Computed values

When a sheet of InSe (+1% uniaxial strain along a shortest lattice vector) is calculated with LDA (VWN), the electron effective mass is 0.31 electron masses.
We ran PBE+D3 on rhombohedral LiHAs2O6 (#155) and found that its electron effective mass is 0.16 electron masses.
We ran DFT-PBEsol on tetragonal GaRbH4 (#119) (strained +1.5% in shear between [001] and [110]) and found that its electron effective mass is 0.38 electron masses.
When AlB3N4 (Amm2) is calculated with DFT (LDA), the electron effective mass is 0.86 electron masses.
We ran mBJ on monoclinic SnZrPb2S6 (#8) and found that its electron effective mass is 1.07 electron masses.
When monoclinic Cd2PbS3 (#9) (under uniaxial strain of -1.2% in the [010] direction) is calculated with RPBE, the electron effective mass is 0.71 electron masses.
We ran PBE+D3 on trigonal SiC (#156) (pressure: 3 GPa) and found that its electron effective mass is 0.36 electron masses. In the lab, SiC (α, P63mc) at ambient pressure shows an electron mass of 0.6 m_e (averaged effective mass).
We ran PBE+D3(BJ) on ZrCl4 (P2/c) (remark: doubtful) and found that its electron effective mass is 3.20 electron masses.